{"formula": "monoclinic Bi8SeS5Te6", "sg": "Pm", "xc": "PET-MAD-S 1.6+D3(BJ) (machine-learned potential)", "mean atomic volume [Å³/atom]": 30}
{"formula": "Hf3Te2", "sg": "I4/mmm", "case": "S substituting for Te, 10% S", "xc": "r2SCAN+D3(BJ)", "average DOS within approximately ±0.4 eV of the Fermi level [states/eV per atom]": 0.479}